Simulation summary

[r2SCAN+rVV10] film of AlP(110) on YSF(0001), fit 3: work of interfacial separation = 0.990 J m⁻², shortest distance across the interface = 1.78 angstrom, interfacial dipole = -0.454 eV
[r2SCAN+rVV10] film of KF(100) on monoclinic Ga2O3(100): work of interfacial separation = 0.522 J m⁻², shortest distance across the interface = 1.98 angstrom, interfacial dipole = -2.29 eV
[r2SCAN+rVV10] Sb2Te3 (2L) (remark: this method failed a lab check: work of separation): interlayer separation energy = 0.323 J m⁻²
[r2SCAN+rVV10] R-3m PdCoO2(01-12) on P4/nmm TmOI(001) (remark: this method failed a lab check: work of separation): work of interfacial separation = 0.394 J m⁻²
[r2SCAN+rVV10] film of SrMg2As2(0001) on AlSb(111)A, fit 2: work of interfacial separation = 1.16 J m⁻², shortest distance across the interface = 2.65 angstrom, interfacial dipole = -1.04 eV
[r2SCAN+rVV10] film of Pd16S7(110) on fcc Co(100): work of interfacial separation = 3.24 J m⁻², shortest distance across the interface = 2.36 angstrom, work function of Pd16S7 minus that of Co = 0.548 eV
[r2SCAN+rVV10] film of LaZn(110) on LiZn(111): work of interfacial separation = 1.41 J m⁻², shortest distance across the interface = 2.45 angstrom, work function of LaZn minus that of LiZn = 0.189 eV
[r2SCAN+rVV10] film of cubic ZnS(110) on BaZnOS(110), fit 2: work of interfacial separation = 0.774 J m⁻², shortest distance across the interface = 1.96 angstrom, interfacial dipole = 1.21 eV
[r2SCAN+rVV10] P-6m2 WC(10-10) on I-42m Cu2ZnGeSe4(001) (remark: this method failed a lab check: work of separation): work of interfacial separation = 1.14 J m⁻²
[r2SCAN+rVV10] film of Au(110) on BaS3(100), fit 3 (remark: this method failed a lab check: work of separation): work of interfacial separation = 0.952 J m⁻²
[r2SCAN+rVV10] Pm-3m NiAl(111) on Fd-3m HfW2(111): work of interfacial separation = 4.88 J m⁻², shortest distance across the interface = 2.33 angstrom, work function of NiAl minus that of HfW2 = -0.693 eV
[r2SCAN+rVV10] P6/mmm SrAg5(0001) on Pbcm CaNb2O4(010) (remark: this method failed a lab check: work of separation): work of interfacial separation = 0.981 J m⁻²
[r2SCAN+rVV10] film of CuPN2(110) on ZrSe2(0001): work of interfacial separation = 0.514 J m⁻², shortest distance across the interface = 2.47 angstrom, interfacial dipole = 0.0870 eV
[r2SCAN+rVV10] film of Pd(111) on KNO3(11-20) (remark: this method failed a lab check: work of separation): work of interfacial separation = 0.471 J m⁻²
[r2SCAN+rVV10] film of SnO2(100) on LuNbO4(110): work of interfacial separation = 1.45 J m⁻², shortest distance across the interface = 2.06 angstrom, interfacial dipole = 1.79 eV
[r2SCAN+rVV10] film of RbBr(100) on GaP(100): work of interfacial separation = 0.293 J m⁻², shortest distance across the interface = 2.60 angstrom, interfacial dipole = -1.32 eV
[r2SCAN+rVV10] R-3m Sr2NBr(10-14) on Pm-3m SrTiO3(110): work of interfacial separation = 0.680 J m⁻², shortest distance across the interface = 2.47 angstrom, interfacial dipole = -0.778 eV
[r2SCAN+rVV10] P63mc BeO(11-20) on F-43m ScPtSb(100), fit 2: work of interfacial separation = 0.610 J m⁻², shortest distance across the interface = 2.39 angstrom, interfacial dipole = -0.711 eV
[r2SCAN+rVV10] interface between Ag(111) and LaAlO3(10−14) (remark: this method failed a lab check: a work of adhesion's change between two substrates): work of separation (WoS) = 0.770 J m⁻², min(W_sep, 2γ_metal) = 0.768 J m⁻², equilibrium contact angle = 112 deg
[r2SCAN+rVV10] film of ZrSi(001) on Cu(100), fit 3: work of interfacial separation = 3.04 J m⁻², shortest distance across the interface = 2.36 angstrom, work function of ZrSi minus that of Cu = -1.03 eV
[r2SCAN+rVV10] P41212 TeO2(101) on P4/nmm SrHCl(001): work of interfacial separation = 0.252 J m⁻², shortest distance across the interface = 2.88 angstrom, interfacial dipole = -0.377 eV
[r2SCAN+rVV10] P63/mmc Er(10-11) on P63/mmc SrCuAs(0001), fit 2 (remark: this method failed a lab check: work of separation): work of interfacial separation = 0.695 J m⁻²
[r2SCAN+rVV10] film of Pd3Te2(010) on Cu(100): work of interfacial separation = 2.33 J m⁻², shortest distance across the interface = 2.40 angstrom, work function of Pd3Te2 minus that of Cu = 0.303 eV
[r2SCAN+rVV10] P42/mnm RuO2(101) on Pmc21 InGaN2(110) [wurtzite (10-10)] (remark: this method failed a lab check: work of separation): work of interfacial separation = 1.29 J m⁻²